Simulation summary

Task: estimate the r²SCAN+rVV10 result for ordered SrTe0.25S0.75 [R-3m] (for T = 600 K).
Answer: κ_L along a in a single 100 nm grain 1.9 W/m-K, b-axis κ_ph within one 100 nm crystallite 1.9 W/m-K and c-axis lattice thermal conductivity of a single 100 nm grain 1.6 W/m-K

Q: What does r²SCAN+rVV10 give for elemental bismuth-IV (remark: has imaginary modes)?
A: The min. phonon freq. (imag. as negative) is -28 cm^-1 and the highest phonon frequency ω_max is 90 cm^-1.